Calculated properties

rhombohedral MgNiMn3O8 [#166] by r2SCAN+U shifted to the HSE06 gap -> n_⊥c (λ = 589 nm) 2.52, refractive index at 589 nm for light polarized along c 2.20
devitrite (Na2Ca3Si6O16) by r2SCAN -> electron effective mass at 17° from [111] 0.51 m₀, electron effective mass at 19° from the a axis 0.54 m₀, electron effective mass in a direction tilted 21 degrees from the c axis 0.56 m₀